Computed values

Zn3Al (space group I4/mmm, tetragonal) by r2SCAN -> unit-cell edge length a 3.893 Å, c lattice constant 7.852 Å, mass per unit volume 6.226 g/cm3, mean nearest-neighbour distance 2.753 Å
Cs2BaMnBr6 (space group P-3m1, trigonal), lattice parameters set to Cs2SrMnBr6 values by PBEsol -> lowest Γ-point phonon frequency excluding acoustic modes (imaginary reported as negative) 16.32 cm^-1
Ga3AlAs3Sb (space group R3m, rhombohedral) by PET-OMat-S (machine-learned potential) -> V/N 25 Å^3/atom
TiNbVW (space group F-43m, cubic), ε_biax = +1.5% in the (001) plane by r2SCAN -> lowest Γ-point phonon frequency excluding acoustic modes (imaginary reported as negative) 154.7 cm^-1
TaAu5 (space group C2/m, monoclinic), at 6 GPa by HSE06 -> electronic density of states near the Fermi level (within about 0.2 eV) 0.316 states/eV per atom
In2S3 (space group C2/m) by PBEsol -> theoretical band-gap energy 0.9 eV [experiment: In2S3 (β, I41/amd): band gap 2.1 eV (indirect)]
Ge2SSe3 (space group P-3m1) by r2SCAN+rVV10 -> lowest Γ-point phonon frequency excluding acoustic modes (imaginary reported as negative) 75.93 cm^-1
Hf2Ge (space group I4/mcm), -0.5% uniaxial strain along [110] by r2SCAN -> electronic density of states near the Fermi level (within about 0.2 eV) 0.330 states/eV per atom, E_strained − E_unstrained 0.343 meV atom⁻¹, uniaxial stress (+ tensile, − compressive) -1.134 GPa
Ni2In-type Mg2Sn (space group P63/mmc, hexagonal) by LDA (VWN)+SOC -> electronic density of states near the Fermi level (within about 0.2 eV) 0.419 states/eV per atom
W4V2CN5 (space group P3m1, trigonal), lattice parameters set to Nb4V2CN5 values by PBEsol -> basal-plane resistivity due to electron-phonon scattering at 300 K 19.59 uOhm cm, e-ph resistivity at 300 K (I ∥ c) 268.6 uOhm cm, λ 0.522, electronic mean free path at T = 300 K 4.809 nm
In2ZrF6 (space group P-3m1, trigonal), ε_biax = -3.6% in the (0001) plane by optB88-vdW -> E_strained − E_unstrained 7.484 meV atom⁻¹, mean biaxial stress (tension positive) -1.985 GPa
MoPt3 (space group I4/mmm) by r2SCAN -> mass per unit volume 18.65 g/cm3, mean nearest-neighbour distance 2.743 Å, unit-cell edge length a 3.879 Å, c lattice constant 8.062 Å, average distance from the Mo site to its 12 nearest neighbors 2.779 Å
Sc2SbTe (space group P4/mmm) by r2SCAN -> V/N 25 Å^3/atom
CdZn3Se3Te (space group P3m1, trigonal), uniaxially strained by +1.5% along [11-20], zero transverse strain by SevenNet-0 (machine-learned potential) (remark: without LO-TO splitting) -> highest optical phonon frequency at Γ 200 cm^-1
Pb4S2SeTe (space group I-42m, tetragonal) by HSE06 -> theoretical minimum direct energy gap 1.172 eV
Cu3MoN4 (space group Pmn21, orthorhombic) by r2SCAN -> V/N 11 Å^3/atom
DyCoSi3 (space group I4mm) by MACE-MPA-0 (machine-learned potential) -> single-crystal elastic constant C44 60.81 GPa, ν_H 0.287, longitudinal sound velocity v_l (polycrystalline) 5.680 km/s, speed of sound (shear waves, polycrystal) 3.106 km/s, Debye temperature (elastic) 411.4 K
SnS2 (space group Pnnm, orthorhombic) by HISS -> theoretical band-gap energy 0.6 eV [experiment: SnS2 (berndtite, P-3m1): band gap 2.1 eV]
AgSn2Te3 (space group Immm, orthorhombic), uniaxially strained by +1% along [010] by HSE03 -> V/N 29 Å^3/atom
Pb4Cd2S3Se3 (space group C2/m) by HSE06 -> lowest Γ-point phonon frequency excluding acoustic modes (imaginary reported as negative) -50.76 cm^-1
InGaAlN3 (space group Pmm2, orthorhombic) by TASK -> directionally averaged hole effective mass (harmonic mean) 0.840 m₀
CuAsTe (space group Pmn21, orthorhombic) by r2SCAN -> mass per unit volume 6.882 g/cm3, mean nearest-neighbour distance 2.533 Å, unit-cell edge length a 3.912 Å, lattice constant b 5.028 Å, c lattice constant 6.528 Å, average distance from the Cu site to its 6 nearest neighbors 2.612 Å
CaPdAl (space group P4/nmm, tetragonal) by PBEsol -> theoretical band-gap energy 0.0 eV
SbNO (space group Cc, monoclinic) by rVV10 -> V/N 20 Å^3/atom